DFT results

The (110) surface of ordered Hf$_{0.5}$Ti$_{0.5}$Te$_{2}$ (Imma, #74) (t$_{film}$ = 11.0 Å) was studied in r2SCAN, where its electron affinity (EA) equals 5.1 eV. Within HISS, the (110) surface of Ti$_{3}$Pb$_{2}$O$_{8}$ (C2/m, #12) (t$_{film}$ = 10.6 Å) is found to have an electron affinity (EA) of 2.3 eV. The (11$\bar{2}$0) surface of Ga$_{4}$NP$_{2}$As (P3m1, #156) (t$_{film}$ = 5.6 Å) was studied in HSE06, where its electron affinity (EA) equals 4.1 eV. The (010) surface of Bi$_{2}$ScS$_{4}$Cl (C2/m, #12) (t$_{film}$ = 5.9 Å) was studied in r2SCAN, where its electron affinity (EA) equals 4.6 eV. Within MGGAC, the (110) surface of RbCdGeAs2 (P-1) (12.5 Å film) is found to have an electron affinity (EA) of 2.3 eV. Within r2SCAN, the (100) surface of NbNaK$_{2}$Se$_{4}$ (I$\bar{4}$2m, #121) (t$_{film}$ = 4.0 Å) is found to have an electron affinity (EA) of 3.6 eV. Within HLE17, a sheet of Sb6STe8 (remark: doubtful) is found to have an electron affinity (EA) of 5.5 eV. The (110) surface of SrKBr$_{3}$ (Cmcm, #63) (t$_{film}$ = 12.6 Å) was studied in MS-B86bl, where its electron affinity (EA) equals 1.7 eV.